Formula	Space group	Theory	Result
orthorhombic La$_{4}$PoTe$_{5}$	Pmc2$_{1}$	r2SCAN+rVV10	ρ 6.73 g/cm³; decomposition energy (negative if stable) 3 meV/atom; energy of cohesion 5.02 eV per atom
tetragonal CsLaOs$_{4}$Si$_{4}$	P4/mmm	PBEsol	ρ 9.21 g/cm³; decomposition energy (negative if stable) 188 meV/atom; Fermi-level density of states 0.66 per eV per atom